Simulation summary

monoclinic ZrO2 (P21/c), Cl on O's site next to Sc on Zr's site, charge -1, spin 1/2, on the O site with 3 Zr at a mean 2.09 Å, about C1 symmetry, nucleus: Zr with 7 O at 2.05 to 2.30 Å, 5.6 Å from the atom with the most spin by DD-PBE0 on HSE06 geometries (remark: not checked against measurements) → e²qQ/h (⁹¹Zr) -25.7 MHz
hafnium zirconium oxide (HfZrO4) (No. 7), La substitutional on Zr next to a Sr substitutional on Hf, polar orthorhombic phase, Hf and Zr in alternate (001) planes, charge 0, spin 1/2, about C1 symmetry, nucleus: Zr with 7 O at 2.11 to 2.19 Å, 2.14 Å from the atom with the most spin by DD-PBE0 on HSE06 geometries (remark: the defect's images may have set the spin's place) → e²qQ/h (⁹¹Zr) 9.92 MHz, Voronoi atomic spin population ρ -0.006 electrons